Computed values

CaTa₂O(P₄O₁₃)(P₂O₇) (space group C2/m, No. 12), antisite Ca on the Ta sublattice (CaTa), 4g site at (0, 0.24, 0) by r²SCAN with HSE06 band edges (remark: further charges may be stable) => unpaired electrons (charge 0) 1, unpaired electrons (charge -1) 2, unpaired electrons (charge -2) 1, unpaired electrons (charge -3) 0.00
SrV2O6 (space group C2/m), interstitial O by r²SCAN with HSE06 band edges (remark: The perfect crystal gains by a distortion that a defect or a carrier set off in another calculation, so it is probably unstable at 0 K, and these numbers are for the undistorted form) => unpaired electrons (charge +3) 1, unpaired electrons (charge +2) 0.00, unpaired electrons (charge +1) 1, unpaired electrons (charge 0) 0.00, unpaired electrons (charge -2) 0.00
ScTiSbO₆ (space group P3̄1c, No. 163), antisite Ti on the Sc sublattice (TiSc) by r²SCAN with HSE06 band edges => unpaired electrons (charge +1) 0.00, unpaired electrons (charge 0) 1, unpaired electrons (charge -1) 2
AgAl₃As₂Te₂ (space group P4̄m2, No. 115), Te vacancy defect (VTe) by r²SCAN+rVV10 with HSE06 band edges (remark: further charges may be stable) => unpaired electrons (charge 0) 0.00, unpaired electrons (charge -1) 1, unpaired electrons (charge -2) 0.00
Mg₂VN₃ (space group Cmc2₁, No. 36), substitutional Ni on the Mg site (Ni_Mg) by r²SCAN with HSE06 band edges (remark: further charges may be stable) => unpaired electrons (charge +2) 2, unpaired electrons (charge +1) 3, unpaired electrons (charge 0) 2, unpaired electrons (charge -1) 1
ZnInGaO4 (space group R3m), Nb on Zn's site by r²SCAN with HSE06 band edges (remark: further charges may be stable) => unpaired electrons (charge +3) 0.00, unpaired electrons (charge +2) 1
MgGa₂SiAs₄ (space group I4̄2m, No. 121), Si vacancy defect (VSi) by r²SCAN with HSE06 band edges (remark: further charges may be stable) => unpaired electrons (charge +2) 0.00, unpaired electrons (charge 0) 0.00, unpaired electrons (charge -1) 1
CsAsSe₂ (space group Pbca, No. 61), substitutional Sn on the As site (SnAs) by r²SCAN+rVV10 with HSE06 band edges (remark: further charges may be stable) => unpaired electrons (charge 0) 1, unpaired electrons (charge -1) 0.00
Mg3(BO3)F3 (space group P63/m), O on F's site by r²SCAN with HSE06 band edges (remark: further charges may be stable) => unpaired electrons (charge 0) 1, unpaired electrons (charge -1) 0.00
coesite (silicon(IV) oxide) (space group C2/c, No. 15), substitutional Al on the Si site (AlSi), site (0.22, 0.41, 0.46), multiplicity 8, Wyckoff letter f by r²SCAN with HSE06 band edges (remark: further charges may be stable) => unpaired electrons (charge 0) 1, unpaired electrons (charge -1) 0.00
Ag₂GeO₃ (silver metagermanate) (space group P2₁2₁2₁, No. 19), interstitial O (Oᵢ) by r²SCAN with HSE06 band edges => unpaired electrons (charge 0) 0.00, unpaired electrons (charge -1) 1
β-boric oxide, B vacancy defect (VB) by r²SCAN with HSE06 band edges => unpaired electrons (charge +2) 1, unpaired electrons (charge +1) 0.00, unpaired electrons (charge 0) 1, unpaired electrons (charge -1) 2, unpaired electrons (charge -2) 1, unpaired electrons (charge -3) 0.00
SrGaAlS₄ (space group P4/nbm, No. 125), substitutional Si on the Al site (SiAl) by r²SCAN with HSE06 band edges (remark: further charges may be stable) => unpaired electrons (charge +1) 0.00, unpaired electrons (charge 0) 1
InSe₃ (space group P1, No. 1), substitutional O on the Se site (OSe), 1a (0.56, 0.9, 0.86) by r²SCAN+rVV10 with HSE06 band edges (remark: further charges may be stable) => unpaired electrons (charge +1) 1, unpaired electrons (charge 0) 0.00, unpaired electrons (charge -2) 0.00
Be2TeSe (space group I-42d), F on Se's site by r²SCAN with HSE06 band edges => unpaired electrons (charge +1) 0.00, unpaired electrons (charge 0) 1, unpaired electrons (charge -1) 0.00
Ba4SeS3 (space group Cmmm), K on Ba's site, site 4g at 0.24 0 0 by r²SCAN+rVV10 with HSE06 band edges (remark: further charges may be stable) => unpaired electrons (charge 0) 1, unpaired electrons (charge -1) 0.00
epsilon-molybdic oxide, substitutional Ta on the Mo site (TaMo) by r²SCAN+rVV10 with HSE06 band edges (remark: further charges may be stable) => unpaired electrons (charge +2) 1, unpaired electrons (charge 0) 1, unpaired electrons (charge -1) 0.00
zircon-type ScPO4 (space group I41/amd), Mg on Sc's site by r²SCAN with HSE06 band edges (remark: further charges may be stable) => unpaired electrons (charge 0) 1, unpaired electrons (charge -1) 0.00
Na₃SbO₃ (space group I4̄3m, No. 217), substitutional F on the O site (FO) by r²SCAN with HSE06 band edges => unpaired electrons (charge +1) 0.00, unpaired electrons (charge 0) 1, unpaired electrons (charge -1) 0.00
diamond (carbon), substitutional Li (LiC) by r²SCAN with HSE06 band edges => unpaired electrons (charge +1) 2, unpaired electrons (charge 0) 1, unpaired electrons (charge -2) 1, unpaired electrons (charge -3) 0.00
sulvanite-type copper tantalum sulfide, interstitial S (Sᵢ) by r²SCAN with HSE06 band edges => unpaired electrons (charge +1) 1, unpaired electrons (charge 0) 0.00, unpaired electrons (charge -2) 0.00
NaBa₄Sb₃O₁₂ (space group Im3̄m, No. 229), Na vacancy defect (VNa) by r²SCAN with HSE06 band edges (remark: further charges may be stable) => unpaired electrons (charge 0) 1, unpaired electrons (charge -1) 0.00
Sr(OH)2 (space group Pnma), Li on Sr's site by r²SCAN with HSE06 band edges (remark: further charges may be stable) => unpaired electrons (charge 0) 1, unpaired electrons (charge -1) 0.00
chalcopyrite magnesium germanium diphosphide, substitutional O on the P site (OP) by r²SCAN with HSE06 band edges => unpaired electrons (charge +1) 0.00, unpaired electrons (charge 0) 1, unpaired electrons (charge -1) 0.00
SbAs₃Se₆ (space group P2₁/m, No. 11), interstitial As (Asᵢ) by r²SCAN+rVV10 with HSE06 band edges (remark: further charges may be stable) => unpaired electrons (charge +3) 0.00, unpaired electrons (charge +2) 1, unpaired electrons (charge +1) 0.00
ferroelectric orthorhombic zirconium oxide, substitutional C on the Zr site (CZr) by r²SCAN with HSE06 band edges (remark: further charges may be stable) => unpaired electrons (charge +4) 0.00, unpaired electrons (charge +3) 1, unpaired electrons (charge +1) 1, unpaired electrons (charge 0) 0.00, unpaired electrons (charge -2) 0.00
Mg₂CdS₃ (space group Fdd2, No. 43), substitutional Li on the Cd site (LiCd) by r²SCAN with HSE06 band edges => unpaired electrons (charge +1) 0.00, unpaired electrons (charge 0) 1, unpaired electrons (charge -1) 0.00
Ca3BN3 (space group P4/mmm), Li on Ca's site, site 2h at 0.5 0.5 0.28 by r²SCAN with HSE06 band edges (remark: further charges may be stable) => unpaired electrons (charge 0) 1, unpaired electrons (charge -1) 0.00
Mg₂HgSe₃ (space group Cc, No. 9), substitutional Li on the Hg site (LiHg) by r²SCAN+rVV10 with HSE06 band edges (remark: further charges may be stable) => unpaired electrons (charge 0) 1, unpaired electrons (charge -1) 0.00
Mg₆SnO₈ (space group Fm3̄m, No. 225), substitutional Sb on the Sn site (SbSn) by r²SCAN with HSE06 band edges (remark: further charges may be stable; The perfect crystal gains by a distortion that a defect or a carrier set off in another calculation, so it is probably unstable at 0 K, and these numbers are for the undistorted form) => unpaired electrons (charge +1) 0.00, unpaired electrons (charge 0) 1
CsNa₈B₂₁O₃₆ (space group I4̄, No. 82), substitutional N on the O site (NO), 8g site at (0.07, 0.2, 0.53) by r²SCAN with HSE06 band edges => unpaired electrons (charge +1) 0.00, unpaired electrons (charge 0) 1, unpaired electrons (charge -1) 0.00
KSb (space group P2₁/c, No. 14), substitutional O on the Sb site (OSb), crystallographic site 4e, x/a = 0.32, y/b = 0.6, z/c = 0.29 by r²SCAN+rVV10 with HSE06 band edges => unpaired electrons (charge +1) 0.00, unpaired electrons (charge 0) 1, unpaired electrons (charge -1) 0.00